DFT results

Formula, Case, Theory, Remark, Result
"S atom replacing the N of an N dangling bond backed by two Si, near the Si3N4 interface on polar GaN faces", "2.7 Å into the amorphous Si3N4 from interface 1, the Ga face, (0001), of GaN against Si3N4", DFT-HSE06, one site in one model; a metastable level; the glass itself may hold the carrier; this method missed its lab check, transition level above valence band of GaN (+1/0) 0.66 eV
interstitial H near the HfO2/GaN(0001) interface, "4.6 Å into the amorphous HfO2 from interface 2, the N face, (000-1), of GaN against HfO2, bonded to 1 O at charge +1, bonded to 3 Hf at charge -1", DFT-HSE06, "one site in one model; a metastable level; the H stays a proton, with its electrons on the stack's own atoms; not converged with the cell's size; this method missed its lab check", transition level above valence band of GaN (0/-1) 1.83 eV; transition level below conduction band of GaN (0/-1) 1.38 eV; transition level above valence band of amorphous HfO2 (0/-1) 2.74 eV; transition level below conduction band of amorphous HfO2 (0/-1) 2.82 eV
Al vacancy near the interface of pseudomorphic Al0.25Ga0.75N on GaN(0001), "1.6 Å into the Al0.25Ga0.75N from interface 1, the Ga face, (0001), of GaN against Al0.25Ga0.75N, at a site bonded to 4 N", HISS, one site in one model; the defect moves or rebonds away from this site; the same calculation in HSE06 missed its lab check, transition level above valence band of GaN (+4/+3) 0.47 eV; transition level above valence band of GaN (+3/0) 1.15 eV
V_Ga near the interface of SiO2 with the (1-100) face of GaN, "1.5 Å into the GaN from interface 2, at a site bonded to 4 N", DFT-HSE06, one site in one model; a metastable level; the defect moves or rebonds away from this site; this method missed its lab check, transition level above valence band of GaN (+3/+2) 0.81 eV; transition level below conduction band of GaN (+3/+2) 2.40 eV; transition level above valence band of amorphous SiO2 (+3/+2) 2.09 eV; transition level below conduction band of amorphous SiO2 (+3/+2) 5.39 eV; transition level above valence band of GaN (+3/0) 0.79 eV; transition level above valence band of GaN (+2/+1) 0.65 eV
missing oxygen atom with 2 added hydrogen atoms near the GaN(0001)/Al2O3 interface, "2.7 Å into the amorphous Al2O3 from interface 1, the Ga face, (0001), of GaN against Al2O3", HISS, one site in one model; one charge is only metastable; the same calculation in HSE06 missed its lab check, transition level above valence band of GaN (+2/+1) 4.57 eV
an N vacancy near the interface of pseudomorphic Al0.5Ga0.5N on GaN(0001), "6.0 Å into the Al0.5Ga0.5N from interface 1, the Ga face, (0001), of GaN against Al0.5Ga0.5N, at a site bonded to 2 Al + 2 Ga", TASK, one site in one model; the same calculation in HSE06 missed its lab check, transition level above valence band of GaN (+3/+1) 0.20 eV; transition level above valence band of GaN (+1/0) 2.96 eV
O-vacancy defect near the interface between Al2SiO5 and GaN(0001), "1.1 Å into the amorphous Al2SiO5 from interface 2, the N face, (000-1), of GaN against Al2SiO5, at a site bonded to 2 Al + 1 Si", DFT-r2SCAN, one site in one model; a metastable level in HSE06; the same calculation in HSE06 missed its lab check, transition level above valence band of GaN (+1/0) 1.28 eV